When Cr4SnS8 (F-43m, #216) is calculated with HSE06 (remark: doubtful: it includes the strain energy of another functional's geometry), the formation energy is -0.9 eV/atom.

When MgZnGe3O8 (Cm, #8) is calculated with PBEsol, the formation energy is -1.9 eV/atom.

We ran PBEsol on BeCu2Br4 (I-42m, #121) and found that its formation energy is -0.7 eV/atom.

When Li4BaAs2 (R-3m, #166) is calculated with HSE06, the formation energy is -1.0 eV/atom.

When CaRh2GeP (I4mm, #107) is calculated with r2SCAN, the formation energy is -1.0 eV/atom.

We ran PBEsol on Hf3Ti5Co4Au4 (Cm) and found that its formation energy is -0.4 eV/atom.

We ran MACE-MPA-0 (machine-learned potential) on La3O8 (P-31m, #162) and found that its formation energy is -1.8 eV/atom.

When Rh4Ni5 (I4/mmm) is calculated with SevenNet-0 (machine-learned potential), the formation energy is 0.1 eV/atom.

We ran PBEsol on Sc5GeSeS4 (C2/m) and found that its formation energy is -1.8 eV/atom.

When Ti2CSb (P63/mmc, #194) is calculated with PET-MAD-S 1.6 (machine-learned potential), the formation energy is -0.8 eV/atom.

When Mn2CuAs2O8 (P-1, #2) is calculated with r²SCAN+rVV10 (remark: doubtful: it includes the strain energy of another functional's geometry), the formation energy is -1.6 eV/atom.

We ran SCAN+rVV10 on a 2D slab of Ga6Te2Se3S (Cm, #8) (1 ML) (remark: doubtful: it includes the strain energy of another functional's geometry) and found that its formation energy is -0.5 eV/atom.

We ran HSE06 on AlIn2GaP3Sb (Pm, #6) and found that its formation energy is -0.4 eV/atom.

When ScRh2Si2 (I4/mmm, #139) is calculated with PET-OMAD-S (machine-learned potential), the formation energy is -1.1 eV/atom.

When CdZn2Se2Te (P3m1, #156) is calculated with r²SCAN+rVV10, the formation energy is -0.7 eV/atom.

When a 2D slab of CrPd2O6 (C2/m, #12) (1 ML) is calculated with N12 (remark: doubtful: it includes the strain energy of another functional's geometry), the formation energy is -0.7 eV/atom.